DFT results

Ag2Au [Fddd, orthorhombic]; r2SCAN+SOC; density of states within about 0.4 eV of the Fermi energy 0.279 states/eV per atom